Compound & Symmetry & System & Functional & Remark & Result & experimental value \\
\hline
Pu$_4$SeS$_3$ & No. 221 & +2.4% biaxial strain in the (001) plane, other dimensions held & DFT-LDA & - & magnetization M 2.74 μ_B/atom & - \\
B1 InSb & - & - & r²SCAN+D3(BJ) & - & computed electronic band gap 0.00 eV & InSb (cubic, F-43m): band gap 0.18 eV (300 K) \\
CdMgSeTe & No. 160 & - & PBE0 & - & computed electronic band gap 2.46 eV & - \\
Co2Ga2Sn & P-3m1 & - & HSE & - & B$_0$ 148 GPa & - \\
Sc$_3$Pt$_2$Ga & No. 71 & +0.5% biaxial strain in the (010) plane & GGA-PBEsol & - & average volume per atom 18.4 Å^3/atom & - \\
ScZrTaO$_6$ & No. 102 & at 20 GPa & HSE & - & computed electronic band gap 4.87 eV & - \\
ScAgLi$_2$ & No. 225 & - & HSE & doubtful: it includes the strain energy of another functional's geometry & ΔE$_f$ 0.07 eV per atom & - \\
Cu$_2$MnAlO$_4$ & No. 164 & - & MS-PBEl & - & density of states N(E) averaged over approximately E$_F$ ± 0.2 eV 0.259 states/eV per atom; spin polarisation near the Fermi level 100 %; highest spin moment of any atom 3.757 Bohr magnetons & - \\